Computed values

Formula	Symmetry	Method	Remark	Excess enthalpy over a mechanical mixture of P4/mmm MnPd and P4/mmm MnNi [meV per atom]
Mn2NiPd	P4/mmm	LDA	doubtful: it includes the strain energy of another functional's geometry	56.38